According to r2SCAN-D4//ωB97X-D3(BJ), the gas-phase dissociative ionization e⁻ + Mg(NMe2)(OH) → Mg(OH)⁺ + NMe2 + 2 e⁻ (remark: not checked against measurements) has a minimum energy thermochemically required for the reaction at 0 K of 10.02 eV.
At the rev-vdW-DF2//r2SCAN+rVV10 level, the reaction [C2H5O]* + HfCl4 → Cl* + [C2H5O]HfCl3 at a full inhibitor layer of ethanol (bound by EtOH → C2H5O* + ½ H2; 4.7 per nm²) on bare Cu(111) (1.48 nm² cell) (remark: not checked against measurements) shows an energy change of reaction from isolated reactants to adsorbed products of -1.55 eV and a ΔE, separated reactants → separated products of -0.94 eV.
According to r2SCAN+rVV10, SiHMe3 adsorbed on bare Mo(110) (molecular adsorption, coverage 0.89 nm⁻²) (remark: at best metastable, as a reacted form is lower in r2SCAN+rVV10) has a net Bader charge of the adsorbate of -0.09 e and an adsorption-induced work function change of -0.64 eV.
According to TASK, a regular Si-Si bond with added NH near the interface of nitrided SiO2 on Si(001) (1.2 Å on the silicon side of interface no. 1) (remark: one site in one model; shallow levels aren't counted; a lower structure may be missing) has a stable charge state throughout the Si band gap of 0.00 e.